DFT results

BiPdSe [F-43m, #216] was studied in r2SCAN+rVV10, where its density equals 9.40 g/cm³, its energy above competing phases equals 173 meV/atom, its cohesive energy equals 3.45 eV/atom and its states at Fermi level equals 0.28 per eV per atom. When BiPdSe (padmaite, P213) is measured, the density is 9.86 g/cm³ (calculated from X-ray cell).
Pt2Ge (001) [I4/mmm, #139] was studied in r2SCAN, where its work function equals 5.09 eV.
Within PBEsol, cubic MgO2 (temperature: 300) is found to have a lattice thermal conductivity in its best direction at 300 K by the Boltzmann equation in PBEsol of 35.27 W/(m K), a mean lattice thermal conductivity with one isotope of each element at 300 K by the Boltzmann equation in PBEsol of 37.23 W/(m K), a share of the heat-carrying phonons' scattering that is by four-phonon collisions at 300 K by the Boltzmann equation in PBEsol of 7.6 %, a free path beyond which half of the heat is carried at 300 K by the Boltzmann equation in PBEsol of 34.8 nm, a lattice thermal conductivity along a at 300 K by the Boltzmann equation in PBEsol of 35.27 W/(m K) and a lattice thermal conductivity along b at 300 K by the Boltzmann equation in PBEsol of 35.27 W/(m K).
Fe3Ni4H [I4/mmm] was studied in r2SCAN, where its formation energy equals -0.05 eV/atom.
Ag3HfTe4 (110) [P-43m, #215] was studied in r2SCAN, where its surface energy equals 0.38 J/m2.
Within r2SCAN, Cu2ZnSiSe2S2 [Pmn21, #31] is found to have a static dielectric constant of 9.5.
Within r2SCAN, TiTa6W5 [Immm, #71] is found to have a bulk modulus of 238 GPa.
Within r2SCAN+rVV10, BaMgCl4 [I41/a, #88] is found to have a shear modulus of 11.1 GPa and a Young's modulus of 29.9 GPa.
B2 ScRh [Pm-3m, #221] was studied in r2SCAN, where its density equals 7.42 g/cm³, its energy above competing phases equals -132 meV/atom, its cohesive energy equals 5.81 eV/atom and its states at Fermi level equals 0.272 per eV per atom.
Sn3Se2S2 [C2/m, #12] was studied in optB86b-vdW, where its net magnetic moment equals 0.00 μB/atom.
The (100) surface of TiWB2 [Amm2] was studied in r2SCAN, where its surface energy equals 3.73 J/m2.
InSbSe [Pm] was studied in DD-r2SCANH with spin-orbit coupling, where its calculated band gap equals 1.61 eV.
Within r2SCAN, LiAlTe2 [I-42d] is found to have a density of 3.97 g/cm³, an energy above competing phases of -57 meV/atom and a cohesive energy of 3.28 eV/atom.
Within r2SCAN, Sc4Mg3Fe [P4/mmm, #123] is found to have a formation energy of -0.03 eV/atom.
Within strained cells' levels (r2SCAN, without spin-orbit coupling), AgGa5Te8 [P-42m, #111] is found to have a holes' deformation potential of 2.4 eV.
antiperovskite Sc3InN [Pm-3m] was studied in r2SCAN, where its product of λ and the phonons' mean square energy in r2SCAN, with any correction for spin-orbit coupling equals 210 meV² and its logarithmic mean energy of the phonons that couple equals 30.5 meV.
NbSi (111) [Cmcm, #63] was studied in r2SCAN, where its surface energy equals 1.40 J/m2.
Within PBEsol, TbScTe (100) [P4/nmm, #129] is found to have a work function of 3.32 eV.
Ti2Zn2Al [Cmmm, #65] was studied in r2SCAN, where its density equals 5.46 g/cm³, its energy above competing phases equals 21 meV/atom, its cohesive energy equals 3.51 eV/atom and its states at Fermi level equals 0.46 per eV per atom.
LuPdP [Pnma, #62] was studied in r2SCAN+rVV10, where its density equals 10.30 g/cm³, its energy above competing phases equals -15 meV/atom, its cohesive energy equals 5.56 eV/atom and its states at Fermi level equals 0.03 per eV per atom.
BaGeS3 [P21/c, #14] was studied in r2SCAN, where its density equals 3.71 g/cm³, its energy above competing phases equals -5 meV/atom and its cohesive energy equals 4.29 eV/atom. Measurements on BaGeS3 (orthorhombic) find a density of 3.83 g/cm³ (calculated from X-ray cell).
SrSnGeO5 [C2/c] was studied in the Bethe-Salpeter equation (on r2SCAN's bands), where its binding energy of the lowest singlet exciton by the Bethe-Salpeter equation equals 0.424 eV, its height of the lowest singlet exciton above the lowest triplet equals 114.2 meV, its separation of the lowest singlet from the first that isn't dark equals 312 meV and its height of the first bright exciton above the lowest singlet equals 312 meV.
Within r2SCAN+rVV10, SrPt2As2 (101) [P21/c, #14] is found to have a work function of 4.10 eV.
MnTeO3 [Pnma, #62] was studied in r2SCAN+U, where its free path beyond which half of the heat is carried at 300 K by the Boltzmann equation in r2SCAN+U equals 12.8 nm and its share of the heat-carrying phonons' scattering that is by four-phonon collisions at 300 K by the Boltzmann equation in r2SCAN+U equals 8.0 %.
Within HSE06, olivine-type Mg2SiSe4 is found to have a calculated least direct gap of 3.07 eV.
rock-salt YBi [Fm-3m, #225] was studied in HSE06, intrinsic part, bands filled at 300 K, where its spin Hall conductivity in HSE06 equals 15 ħ/e S/cm and its spin Hall conductivity in HSE06 with the spin along its own flow equals 0 ħ/e S/cm.
V3N2 [R-3c, #167] was studied in r2SCAN, from the Fermi surface, where its mean plasma frequency equals 3.41 eV.
Within Boltzmann equation in r2SCAN, BaH(OH) [P4/nmm] is found to have a mean width of the phonons, as a share of their frequency, at 300 K by the Boltzmann equation in r2SCAN of 27.36 %.
Within strained cells' levels (r2SCAN, without spin-orbit coupling), MgCdSe2 [P-4m2, #115] is found to have a holes' deformation potential of 1.9 eV.
Sc3PbO (211) [Pm-3m, #221] was studied in r2SCAN+rVV10, where its surface energy equals 1.19 J/m2.
BaSrCu2O4 [P4/mmm, #123] was studied in r2SCAN+U, where its shear modulus equals 69 GPa and its Young's modulus equals 172 GPa.
LaAu2Al3 [C2/m] was studied in r2SCAN, where its formation energy equals -0.72 eV/atom.